Simulation summary

α-cristobalite SiO<sub>2</sub>(101) at a hydroxyl coverage of 4.9 nm⁻² (one OH per silanol Si), reaction O-Al(NMe2)2* + NH3 → O-Al(NH2)(NMe2)* + HNMe2 (co-reactant's ligand exchange; following O-H* + Al(NMe2)3 → O-Al(NMe2)2* + HNMe2; the grafted Al is bonded to one O and one OH of the surface), cell area 1.63 nm² / r2SCAN+rVV10 (remark: the saddle covers only a later part of the step; charges from the smooth valence density) / Bader charge on the reacting O atom in the transition state -1.53 e / Bader charge on the reacting Al atom in the transition state 2.44 e